1. Ca2Pd(PO4)2 (C2/m): r2SCAN (remark: without LO-TO splitting) maximum zone-center phonon frequency (no LO-TO splitting) 1144 cm-1
2. Mn₂MgF₆ (P4₂/mnm, no. 136): r2SCAN+U and HSE06 frequency of the most intense IR-active phonon 412 cm-1, integrated intensity of the strongest infrared absorption band 481 km/mol, summed IR intensity ΣI_IR 2325 km/mol, ω_LO,max 546 cm-1